compound & symmetry & method & result & experimental value \\
\hline
tricalcium tungstate (Ca$_3$WO$_6$) & R3, #146 & r²SCAN & crystal density 4.99 g/cm^3; energy relative to competing phases 30 meV/atom; cohesive energy 6.16 eV/atom & - \\
Ag1 Bi1 Br6 Na2 & R3, #146 & r2SCAN+rVV10 & crystal density 4.69 g/cm^3; energy relative to competing phases 11 meV/atom; cohesive energy 2.81 eV/atom & - \\
Ba5 Bi1 Ga2 In3 & P-6m2, #187 & r²SCAN & crystal density 6.05 g/cm^3; cohesive energy 3.00 eV/atom; DOS at E$_F$ 0.226 per eV per atom & - \\
F1 O3 Se1 Tl3 & R3m, #160 & r2SCAN+rVV10 & crystal density 7.79 g/cm^3; cohesive energy 3.56 eV/atom & - \\
2H-TaS2 & P63/mmc & optB86b-vdW & crystal density 7.09 g/cm^3; DOS at E$_F$ 0.79 per eV per atom & density 6.86 g/cm³ (hexagonal) \\
As1 La1 S1 & Pnma, #62 & r2SCAN+rVV10 & crystal density 5.73 g/cm^3; energy relative to competing phases -101 meV/atom; cohesive energy 5.38 eV/atom; DOS at E$_F$ 0.00 per eV per atom & - \\
Co1 Mg1 Sb1 & F-43m, #216 & r²SCAN & crystal density 6.21 g/cm^3; cohesive energy 3.10 eV/atom; DOS at E$_F$ 0.898 per eV per atom & - \\
L21 Co$_2$MnSn & - & GGA-PBE & crystal density 9.02 g/cm^3; cohesive energy 4.36 eV/atom; DOS at E$_F$ 0.34 per eV per atom & - \\